At the r2SCAN+rVV10 level, GeF4 on an otherwise clean Cu(111) surface (coverage 1.14 per nm², intact) (remark: at best metastable, as a reacted form is lower in r2SCAN+rVV10) shows a closest bonding distance of adsorbate Ge to surface Cu of 2.31 Å, a closest bonding distance of adsorbate F to surface Cu of 2.01 Å and a largest Δr(Ge–F) upon adsorption of 0.281 Å.